[PBEsol+DMFT] TiAl2 (I41/amd): largest screened d-shell local moment in the paramagnetic phase = 0.086 μ_B, maximum equal-time d-shell moment = 1.651 μ_B, m*/m_band = 1.148
[r²SCAN] BaSrGe2Se4 (P2/m), on the lattice of BaSrSn2Se4: VRH shear modulus G = 24.01 GPa, VRH-averaged elastic modulus E = 57.82 GPa, polycrystalline Poisson's ratio ν (Hill average) = 0.204, isotropic aggregate V_P = 3.744 km s⁻¹, isotropic aggregate V_S = 2.282 km s⁻¹
[MS-B86bl] RbIn2TiCl6 (R3), +0.75% biaxial strain in the (0001) plane: DOS within ~0.2 eV of E_F = 0.496 states/eV per atom, spin polarization near E_F = 100 %, maximum site-projected spin moment = 0.928 μ_B
[HSE] Mg6MnAs2 (P-62m), -0.75% uniaxial strain along [0001]: theoretical E_g = 0.00 eV
[r²SCAN] Cd5Hg2Te7 (R3m): cell length a = 4.644 angstrom, unit-cell edge length c = 79.48 angstrom, D_calc = 6.229 g/cm³, mean nearest-neighbor separation = 2.841 angstrom, shortest Cd–neighbor distance in the first coordination shell = 2.839 angstrom, first-shell Cd bond distance (max.) = 2.845 angstrom
[r²SCAN] Co2PtSiGe (Amm2), at 4 GPa: DOS within ~0.4 eV of E_F = 0.460 states/eV per atom, maximum site-projected spin moment = 1.392 μ_B
[r²SCAN] HfCuSiP (P4/nmm): ΔE_f = -0.71 eV/atom
[r²SCAN] Ag2Cu3CoSn2 (Pm), at 4 GPa: first-shell Ag bond distance (max.) = 3.088 angstrom, volume change = -3.124 %